Simulation summary

formula & space group & system & functional & result \\
\hline
AlGa₄Ir₆Zn & Immm & - & r2SCAN meta-GGA & theoretical density 15.44 g/cm3; decomposition energy (negative if stable) 1 meV/atom; atomisation energy per atom 5.48 eV atom⁻¹; Fermi-level density of states 0.13 per eV per atom \\
CaYMnNbO6 & Pc & - & r2SCAN meta-GGA & shear modulus 68 GPa; modulus of elasticity in tension 178 GPa \\
TeSeO4 & P21 & (100) surface & r2SCAN+rVV10 & surface energy 0.42 J/m² \\
AlSbTeZn & R3m & - & G0W0 from r2SCAN (with r2SCAN's spin-orbit coupling added) & theoretical direct QP gap minus fundamental QP gap (G_0W_0, SOC included) 0.00 eV \\
Au₉N₁₆Ti₂₄(001) surface & Cm & - & r2SCAN meta-GGA & surface energy 0.99 J/m² \\
Al₁₈AsN₁₇ & I4̄2d & - & r2SCAN meta-GGA & magnetic moment 0.00 μB/atom \\
AsGeNb & Pnma & - & r2SCAN meta-GGA & theoretical bandgap 0.00 eV \\
Ga₄Zr & P4/mmm & - & r2SCAN meta-GGA & magnetic moment 0.00 μB/atom \\
GePa & Fm3̄m & - & r2SCAN meta-GGA & atomic volume 24.9 Å³/atom \\
CsVF₆ (cesium hexafluorovanadate(V)) & R3̄ & - & r2SCAN meta-GGA & theoretical density 3.63 g/cm3; decomposition energy (negative if stable) -154 meV/atom \\
GeN₂Sr & I4̄2d & - & r2SCAN meta-GGA & E_form -0.71 eV atom⁻¹ \\
LiNi₈Si₈Te₈ & R3̄m & - & r2SCAN meta-GGA & E_form -0.28 eV atom⁻¹ \\